Simulation summary

r²SCAN predicts that the (11-26) facet of Fe3MnZr2 [R-3m] has a work function φ of 3.67 eV.
r²SCAN gives the (150) facet of ZnTiHfN [Cmcm] a work function φ of 3.51 eV.
r²SCAN gives the (011) facet of MnMoAs2 [P21/m] a work function φ of 4.87 eV.
r²SCAN predicts that the (100) surface of NaTi2O4 [Pnma] has a work function φ of 2.07 eV.
GGA-PBEsol gives the (100) facet of AlTa6Sb [Pm-3] a work function φ of 4.24 eV.
r²SCAN gives the (001) facet of triclinic Al11Mn4 a work function φ of 4.32 eV.
r²SCAN gives the (100) facet of AlFe3Mn2 [Cmmm] a work function φ of 4.07 eV.
GGA-PBEsol predicts that the (130) facet of IrTi3N [Cmcm] has a work function φ of 4.23 eV.
r²SCAN gives the (112) facet of Cr2MoV8 [C2/m] a work function φ of 4.65 eV.
r²SCAN predicts that the (010) facet of Fe2Sc3Si3 [Cmcm] has a work function φ of 3.22 eV.
r²SCAN predicts that the (11-3) facet of Ga2Cu13 [P-1] has a work function φ of 4.82 eV.
r²SCAN gives the (10-11) facet of Sn2GaFe3 [P6/mmm] a work function φ of 4.50 eV.
r²SCAN gives the (100) facet of WHfO4 [Cmmm] a work function φ of 4.41 eV.
r2SCAN+rVV10 gives the (102) facet of chalcopyrite-type CuPN2 a work function φ of 5.54 eV.
r²SCAN gives the (113) facet of Pd8Fe3 [C2/m] a work function φ of 4.82 eV.
r2SCAN+rVV10 gives the (10-14) surface of La2SnSe [R-3m] a work function φ of 3.60 eV.
r2SCAN+rVV10 gives the (20-21) facet of NiAs-type TiAs [P63/mmc] a work function φ of 3.92 eV.
r²SCAN predicts that the (011) surface of Co5B16 [Pmma] (no spin) has a work function φ of 5.23 eV.
r²SCAN gives the (211) facet of Al2Nb3 [P4/mbm] a work function φ of 4.40 eV.
r²SCAN predicts that the (102) facet of RhCrTi2 [P4/mmm] has a work function φ of 4.40 eV.
r²SCAN predicts that the (21-30) facet of C14 Zn2Ti [P63/mmc] has a work function φ of 4.17 eV.
r²SCAN predicts that the (100) facet of Ga3NiAc [I4mm] (without spin polarization) has a work function φ of 3.73 eV.
r²SCAN predicts that the (201) facet of Bi2La2Ca [P4/mbm] has a work function φ of 3.15 eV.
r²SCAN predicts that the (010) facet of Bi2PdNiSr [P21/m] (without spin polarization) has a work function φ of 3.84 eV.
r²SCAN gives the (10-12) facet of Sc3Sb2S [P-3m1] a work function φ of 3.68 eV.
r²SCAN predicts that the (011) facet of Ga6Cr2Hf3 [Pmmn] has a work function φ of 4.34 eV.
r²SCAN predicts that the (010) surface of La3Co2Ga3 [Cmcm] has a work function φ of 2.41 eV.
r²SCAN gives the (111) facet of MAB phase AlMn2B2 [Cmmm] a work function φ of 4.77 eV.
r²SCAN predicts that the (001) facet of Al8Mn4Y [I4/mmm] has a work function φ of 3.59 eV.
r²SCAN gives the (110) facet of FeMnP2 [Pmc21] a work function φ of 5.17 eV.
r²SCAN gives the (211) facet of A15 IrTi3 [Pm-3n] a work function φ of 3.75 eV.
In experiments on ScB2 (P6/mmm), the work function is 2.9 eV (Richardson constant 4.6, thermionic emission). r²SCAN gives the (11-22) facet of AlB2-type ScB2 a work function φ of 3.67 eV.